Compound & Case & Theory & Remark & Reactive chemisorption energy, gas-phase reference (negative = exothermic) [eV] \\
\hline
XeF2 adsorbed on hydroxylated bixbyite Y2O3(111), with 3.1 bridging OH per nm² & coverage 0.52 per nm², reacted: split into Xe (on Y) and 2 × F (on Y), 2 Xe-F bonds opened & RPBE-D3//r²SCAN+rVV10 & not checked against measurements; other products may be lower & -3.18 \\
SiCl4 adsorbed on bare hexagonal La2O3(0001) & coverage 0.83 per nm², reacted: split into SiCl3 (on La and O) and Cl (on La), 1 Si-Cl bond opened & r²SCAN+rVV10 & not checked against measurements; other products may be lower & -2.82 \\
Zr(NEtMe)4 adsorbed on α-quartz SiO2(0001) with 9.7 geminal silanols per nm² & coverage 0.70 per nm², reacted: ZrC12H33N4 (with H from the surface, on O), 1 C-H bond opened and 1 N-H bond formed & HSE06-D3//r²SCAN+rVV10 & the same calculation in r2SCAN+rVV10 missed its lab check; other products may be lower & -1.98 \\
SiH₂Cl₂ on bare TiO₂ anatase (101) & coverage 0.86 per nm², reacted: split into SiH2Cl (on O and Ti) and Cl (on Ti), 1 Si-Cl bond opened & r²SCAN+rVV10 & not checked against measurements; other products may be lower & -1.56 \\
SiF4 adsorbed on bare AlN(10-10) & coverage 1.08 per nm², reacted: split into SiF3 (on Al and N) and F (on Al), 1 Si-F bond opened & ωB97M-V//r²SCAN+rVV10 & not checked against measurements; other products may be lower & -3.75 \\
XeF₂ on an otherwise clean Mo(110) surface & coverage 0.89 per nm², reacted: split into Xe (on Mo) and 2 × F (on Mo), 2 Xe-F bonds opened & rev-vdW-DF2 & the same calculation in r2SCAN+rVV10 missed its lab check & -6.79 \\
SiCl₄/Si(100) adsorption system, bare p(2×2) substrate with buckled dimers & coverage 0.85 per nm², reacted: split into SiCl3 (on Si) and Cl (on Si), 1 Si-Cl bond opened & RPBE-D3//r²SCAN+rVV10 & the same calculation in r2SCAN+rVV10 missed its lab check; other products may be lower & -2.34 \\
O3 adsorbed on W(110), with half a layer of O in threefold hollows (2×1) & coverage 0.88 per nm², reacted: split into 3 × O (on W), 2 O-O bonds opened & rev-vdW-DF2 & not checked against measurements & -12.77 \\